First-principles data

DFT (PBEsol) predicts that substitutional S (SRu) in ruthenium (P63/mmc) (remark: not checked against measurements) has a formation energy relative to that of S's most stable site of 0.00 eV.